DFT results

Si36O75H6 model of amorphous SiO2 with a 1:6 OH-to-Si ratio, reaction Si-O + H2S → Si-SH + H-O of one molecule with one Si-O bond, scission of a representative 1.61 Å bond, with 4 O around the attacked silicon and 2 Si subtending 156° at the leaving oxygen | transition-state theory on r2SCAN+rVV10 (remark: not checked against measurements; the glass is a bond-switching model; may be several orders of magnitude too high; no tunnelling or back reaction) | decadic logarithm of the rate coefficient in s⁻¹ for a molecule in the site neighbouring the bond at 25 °C -27.8 | log10 of the rate in s⁻¹, normalized per bond, at the equilibrium gas loading for 1 bar and 25 °C -33.5
inward diffusion of N at the W(110) surface, the most weakly bound atom of an adsorbed layer of 10.5 N atoms/nm² (6 per cell), with the others left on the surface, from its most stable site on the surface to that up to 2.15 Å deep | BEEF-vdW + harmonic transition-state theory on rescaled rev-vdW-DF2 geometries and vibrations (remark: not checked against measurements; the saddle leads to a state with another adatom moved) | common logarithm of the first-order rate constant (s⁻¹) at 200 °C -7.6 | common logarithm of the first-order rate constant (s⁻¹) at 300 °C -4.0 | common logarithm of the first-order rate constant (s⁻¹) at 400 °C -1.5
outward hopping of N atoms at the Ti5Si3(0001) surface with Si/Ti termination, surface coverage of 4.2 N atoms per nm², 2 per supercell, most weakly adsorbed atom going from its most favorable site no deeper than 2.15 Å to its most favorable surface site, the rest left on the surface | r2SCAN+rVV10 + harmonic transition-state theory on rescaled rev-vdW-DF2 geometries and vibrations (remark: not checked against measurements; the slab may have a lower magnetic state; a whole plane shifted sideways, so it may depend on the slab's size; a lower route may have been missed; rough, as the saddle is mainly a motion of other atoms) | common logarithm of the first-order rate constant (s⁻¹) at 200 °C -21.3 | common logarithm of the first-order rate constant (s⁻¹) at 300 °C -15.3 | common logarithm of the first-order rate constant (s⁻¹) at 400 °C -11.1
migration of atomic nitrogen out toward the stepped (10-15) face of ruthenium, 1.0 at./nm² of N, subsurface-to-surface migration between the most stable sites, starting depth up to 2.15 Å | RPBE + harmonic transition-state theory on rescaled rev-vdW-DF2 geometries and vibrations (remark: the same calculation in rev-vdW-DF2 missed its lab check; almost no barrier, so only a formal rate) | common logarithm of the first-order rate constant (s⁻¹) at 200 °C 13.0 | common logarithm of the first-order rate constant (s⁻¹) at 300 °C 13.0 | common logarithm of the first-order rate constant (s⁻¹) at 400 °C 13.0